DFT results

| crystal | space group | theory | magnetic moment per atom [μB per atom] |
|---|---|---|---|
| Bi₂F₂GaLiO₄ | P2/c | hybrid DFT (HSE06) | 0.00 |